Computed values

Formula; Symmetry; Method; Debye temperature derived from elastic moduli [K]
Rb2BaCd2S4; C2/m, No. 12; PET-MAD-S 1.6 (machine-learned potential); 162.6
Pt5Sn; C2/m, No. 12; DFT-PBEsol; 224.6
Ti2ZnO; Cmcm; DFT-PBEsol; 532.0
La6Ga2BC; Cm, No. 8; SevenNet-0 (machine-learned potential); 137.6